Computed values

Sr2Nb2O7 in C2/m by DFT-r2SCAN -> low-frequency dielectric constant 13.0 [measured: Sr2Nb2O7 (Cmc21): static permittivity = 42 (at 100 kHz)]
Al<sub>2</sub>SbAs in I-42d, No. 122 by HSEsol -> low-frequency dielectric constant 10.9
baddeleyite-type NbON in P2<sub>1</sub>/c, No. 14 by r²SCANh -> low-frequency dielectric constant 28.3
MgHgTe<sub>2</sub> in R3m, No. 160 by r²SCANh -> low-frequency dielectric constant 12.7